Simulation summary

Formula; System; Functional; Remark; Result
regular Si-N bond near the interface of Si3N4 on Si(001); 1.8 Å into the amorphous Si3N4 from interface 1, total charge 0, reaction: among the atoms of Si-N + H2, a step that breaks H-H and forms Si-H, Si-H and N-H; DFT-HSE06; "one path at one site in one model; a more direct path may be much lower; not checked against measurements"; saddle-point energy relative to the neutral site and H2 at infinite separation 1.83 eV
a regular Si-O bond near the interface of HfO2/nitrided SiO2 on Si(001); 1.4 Å into the amorphous SiO2 from interface 2, the first interface of SiO2 with HfO2, total charge 0, reaction: Si-O + H2 → Si-H + H-O; DFT-r2SCAN; "one path at one site in one model; an end point may not be fully relaxed; not checked against measurements"; "saddle-point energy relative to the neutral site and H2 at infinite separation 2.23 eV; FS energy referenced to the separated reactants, neutral site and gas-phase H2 1.72 eV"
regular Hf-O bond near the o-Hf0.5Zr0.5O2(100)/a-Al2O3 interface; 0.0 Å into the amorphous Al2O3 from interface 1, total charge 0, reaction: among the atoms of Hf-O + H2, a step that breaks Hf-O and H-H and forms Zr-H, Al-H and O-H; HISS; "one path at one site in one model; a more direct path may be much lower; more than one step, with one saddle converged; not checked against measurements"; saddle-point energy relative to the neutral site and H2 at infinite separation 2.27 eV